- cubic SrTiO3 [Pm-3m], Sc on Ti's site: DD-RSH-CAM dNN(Sc–O) at q = +1 1.96 Å, distance of the Sc atom from the lattice site, charge +1 0.10 Å, dNN(Sc–O) at q = -1 2.05 Å, distance of the Sc atom from the lattice site, charge -1 0.00 Å
- aqueous SiF3-OSiH3 + F⁻ reaction (Si–O cleavage, SiO2 cluster model), associative attack at 1 molar etchant, with 6 more water molecules included explicitly: r²SCAN-D4/SMD//B3LYP-D4 (remark: this method missed its lab check) G(product complex) − G(separated reactants) at 25 °C -34.2 kJ mol⁻¹
- a shorted capacitor of wurtzite AlN (0001) between Pt(111) electrodes, 8 cation planes thick, fcc Pt strained to fit the film, abrupt single-domain model, with 2/3 N added for each outermost cation at its top interface, at the top electrode: TASK on r²SCAN+rVV10 geometries (remark: the same calculation in r2SCAN+rVV10 missed its lab check; an electrode reconstructed; includes any change in the interface's bonding) Φn(P away from electrode) − Φn(P toward electrode) 0.52 eV
- zircon (ZrSiO4), Ru_i: hybrid DFT (HSE06) dNN(Ru–O) at q = +5 1.80 Å, dNN(Ru–O) at q = +4 1.95 Å, dNN(Ru–O) at q = +3 1.98 Å, dNN(Ru–O) at q = +2 2.03 Å, dNN(Ru–O) at q = +1 2.04 Å, dNN(Ru–O) at q = 0 2.01 Å
- model structure 3 for the SiO2-on-Si(001) system, O atom (bonded to 2 Si at 1.60 Å with an angle of 156°; 3.2 Å from the defect's centre; 4.6 Å into the amorphous SiO2 from the other interface) at an O dangling bond (backed by one Si) with Cl in place of the O (charge 0; 5.5 Å into the amorphous SiO2 from the interface) in a stack: r²SCAN ΔSCF on HSE06 geometries (remark: atoms' shifts narrowly missed their lab check; one small model of the interface) core-level shift (CLS) of O 1s from its mean binding energy inside the pristine (defect-free) amorphous SiO2 -0.12 eV
- amorphous SiO2 with 4.1 OH per nm², reaction O-H* + O-Cu(acac)* → (O)2Cu* + Hacac (later ligand exchange; following O-H* + Cu(acac)2 → O-Cu(acac)* + Hacac; the grafted Cu is bonded to one O and one OH of the surface), 1.45 nm² cell: r²SCAN+rVV10 (remark: this method missed its lab check on barriers; may be largely strain; one patch of a glass that a learned potential made) reaction barrier 0.83 eV, reverse activation energy from the adsorbed products 0.03 eV, energetic span of the reaction path, desorption included (largest rise from any state to a later one) 1.95 eV
- pristine RuAl(110), ordered monolayer of the carboxylic acid C19H38O2 (R-COOH → RCOO* + ½ H2, R = octadecyl), areal density 3.99 nm⁻², 1-molecule supercell: r²SCAN+rVV10 on rev-vdW-DF2 geometries (remark: not checked against measurements; r2SCAN+rVV10's magnetism here may be an artefact) SAM formation energy per molecule vs the unfunctionalized surface and gas-phase precursor (negative if exothermic) -2.84 eV, bare-substrate work function 4.80 eV
- SiH3Cl on the PF3-modified NiSi2(111) slab (silicon termination, initial PF3 surface density 1.7 per nm²), 1.15 nm² of surface per periodic cell: rev-vdW-DF2 Bader net charge Q_ads -0.02 e, work function shift upon adsorption -0.05 eV, highest-frequency harmonic mode of the adsorbate 2191 cm^-1
- NH2 adsorbed on the (211) face of rhodium with an existing adlayer of 1.7 EtCp/nm², 1.78 nm² of surface per periodic cell: rev-vdW-DF2 (remark: this method missed its lab check on clean surfaces) formation energy referenced to gas-phase NH3 and H2 -0.90 eV
- amorphous indium-zinc oxide (5:1 In:Zn), In atom (bonded to 6 O at 2.05 to 2.34 Å), no defects, quench #5: HSE06 on r²SCAN geometries (remark: such values missed their lab check, which had only other elements; a learned potential made the glass) quadrupole coupling constant C_Q of ¹¹⁵In 282 MHz
- reaction of Ta(CH3O)2(NH2)3 with NH3 to form Ta(CH3O)(NH2)4 and CH3OH in the gas phase: ωB97X-D3(BJ) S(TS) − S(separated reactants) at 298 K and 1 bar on the singlet spin surface -174.1 J/(mol K), vibrational zero-point component of Δ‡H on the singlet PES referenced to the separated reactants 3.4 kJ mol⁻¹
- hydroxylated α-Al2O3(0001), with 15.3 bridging OH per nm², reaction O-H* + Zr(MeCp)2Me(OMe) → O-Zr(MeCp)2(OMe)* + CH4 (first ligand exchange), calculated in a cell of 1.37 square nanometers: RPBE//r²SCAN+rVV10 (remark: r2SCAN+rVV10 missed its lab check on barriers; a higher saddle may lie on the way; a lower path may exist; crowded by its periodic images) E(TS) − E(adsorbed reactants) 2.73 eV, transition state energy ETS referenced to the non-interacting reactants 3.21 eV, reverse activation energy relative to the adsorbed products 2.85 eV, overall barrier for reaction and desorption, taken as the largest uphill energy difference from any earlier to any later state 3.21 eV
- clean NiSi(010) surface (indexed in Pnma with b as the shortest axis), reacted TaF5 (split into F4Ta (on Si) and F (on Si)), surface coverage 0.89 nm⁻²: r²SCAN on r²SCAN+rVV10 geometries (remark: the thin slab distorts; the surface is metastable, as it has a lower form; other products may be lower) work function of the adsorbate-covered surface 4.97 eV
- acid dissociation [Cr(C4H4O6)(H2O)4]⁺(aq) ⇌ [Cr(C4H3O6)(H2O)3](aq) + H2O + H⁺(aq), ligand, in any protonation state: L-tartrate: PBE0-D3(BJ)/SMD//B3LYP-D4 with 12 explicit outer waters (remark: the same calculation in ωB97M-V/SMD missed its lab check; the method's mean absolute error on like measurements is 2.2 log units) pK_a at 25 °C 1.3
- gas-phase abstraction by O from the copper amidinate Cu(iPr-amd), yielding Cu(CH3CH(CH2)NC(CH3)NCH(CH3)CH3) and OH, iPr-amd: N,N'-diisopropylacetamidinate: transition-state theory with Eckart tunneling on ωB97M-V//ωB97X-D3(BJ) (remark: not checked against measurements; in ωB97M-V at 300 °C it's limited by collisions, so only an upper bound; overstated, as the saddle lies below the reactants; the pair may be trapped as a complex) common logarithm of the high-pressure limiting rate coefficient in cm³ molecule⁻¹ s⁻¹ at 100 °C -9.2, common logarithm of the high-pressure limiting rate coefficient in cm³ molecule⁻¹ s⁻¹ at 200 °C -9.2, common logarithm of the high-pressure limiting rate coefficient in cm³ molecule⁻¹ s⁻¹ at 300 °C -9.1, common logarithm of the high-pressure limiting rate coefficient in cm³ molecule⁻¹ s⁻¹ at 400 °C -9.1
- O-precovered Ru(0001) (5.0 O per nm²) with adsorbed Ru(CO)4, 1.59 nm² of surface per periodic cell: rev-vdW-DF2 (remark: a ligand is bound by another atom than usual) Bader net charge Q_ads -0.69 e, work function shift upon adsorption 0.15 eV, highest-frequency harmonic mode of the adsorbate 2034 cm^-1